With ωB97M-V/SMD//B3LYP-D4, we obtain for the aqueous cleavage of the Si-O bond of Si(OSiH3)2(OH)-OSiH3 (a cluster model of SiO2) by water (helped by F⁻) (3 further explicit waters, etchant at 1 mol/L, associative path) (remark: this method missed its lab check; in ωB97M-V/SMD it lies below a neighboring minimum, so is no barrier from that side) a free energy of the H-transfer transition state TS3 relative to the isolated reactants at 25 °C of 58.5 kJ/mol.
With HSE06 on r2SCAN geometries, we obtain for a Ga atom (bonded to 4 O; 2.42 Å from the defect) at interstitial H (charge -1; as a hydroxyl; nearest metals Ga at 2.4 Å, Zn at 2.6 Å, In at 2.7 Å, In at 2.7 Å and Zn at 3.0 Å) in amorphous In-Ga-Zn-O (In:Ga:Zn = 1:3:6) (remark: such values missed their lab check; a learned potential made the glass; metals trap two of the electrons, and in HSE06 such forms are almost never as stable as charge +1) a ⁷¹Ga quadrupole coupling constant (C_Q) of 20.5 MHz.